Calculated properties

1. clean molybdenum (110) surface, ordered monolayer of the amine C8H19N (R-NH2 → RNH2*, R = octyl), 4.77 molecules per nm², 1 per cell: optB88-vdW on rev-vdW-DF2 geometries (remark: not checked against measurements; noisy by about 0.05 eV) work function of the uncoated surface 4.84 eV
2. clean copper (100) surface, ordered monolayer of the carboxylic acid C5H10O2 (R-COOH → RCOO* + ½ H2, R = butyl), 3.94 molecules per nm², 1 per cell: optB88-vdW on rev-vdW-DF2 geometries (remark: not checked against measurements; noisy by about 0.05 eV) work function of the uncoated surface 4.82 eV
3. clean tantalum (110) surface, ordered monolayer of the phosphonic acid C6H7O3P (R-PO(OH)2 → RPO3H* + ½ H2, R = phenyl), 3.72 molecules per nm², 2 per cell: optB88-vdW on rev-vdW-DF2 geometries (remark: not checked against measurements; noisy by about 0.05 eV) work function of the uncoated surface 4.98 eV
4. clean tungsten (110) surface, ordered monolayer of the amine C6H7N (R-NH2 → RNH2*, R = phenyl), 4.72 molecules per nm², 2 per cell: optB88-vdW on rev-vdW-DF2 geometries (remark: not checked against measurements; noisy by about 0.05 eV) work function of the uncoated surface 5.06 eV
5. bare Ag(111), ordered monolayer of the thiol C2H6S (R-SH → RS* + ½ H2, R = ethyl), 5.56 molecules per nm², 2 per cell: BEEF-vdW on rev-vdW-DF2 geometries (remark: not checked against measurements) work function of the uncoated surface 4.65 eV